As measured, KF (Fm-3m) has a shear modulus of 16.4 GPa, a Young's modulus of 41 GPa, a C11 of 65 GPa (cubic, single crystal, 298 K), a C12 of 14.6 GPa (NaCl structure, single crystal, 298 K, adiabatic, ultrasonic) and a C44 of 12.5 GPa (single crystal, 300 K). PBEsol predicts that KF (space group #225) has a Voigt–Reuss–Hill shear modulus of 18.32 GPa, a Hill Young's modulus EH of 46.58 GPa, an elastic modulus C11 of 71.99 GPa, an elastic modulus C12 of 14.97 GPa and an elastic modulus C44 of 13.52 GPa.
PET-OMat-S (machine-learned potential) predicts that Mo₃Ag (space group #223) has a Voigt–Reuss–Hill shear modulus of 41.72 GPa, a Hill Young's modulus EH of 117.4 GPa, an elastic modulus C11 of 340.3 GPa, an elastic modulus C12 of 143.8 GPa, an elastic modulus C44 of 21.48 GPa and a ν_VRH of 0.407.
EAM (force field) predicts that Ta₂Mo₃ (space group #166) has a Voigt–Reuss–Hill shear modulus of 98.07 GPa, a Hill Young's modulus EH of 257.7 GPa, an elastic modulus C11 of 368.9 GPa, an elastic modulus C12 of 169.4 GPa, an elastic modulus C13 of 159.9 GPa and an elastic modulus C33 of 363.3 GPa.
MACE-MPA-0 (machine-learned potential) gives TaPt₂Al (space group #123) a Voigt–Reuss–Hill shear modulus of 83.30 GPa, a Hill Young's modulus EH of 222.8 GPa, an elastic modulus C11 of 296.8 GPa, an elastic modulus C12 of 177.6 GPa, an elastic modulus C13 of 196.6 GPa and an elastic modulus C33 of 329.2 GPa.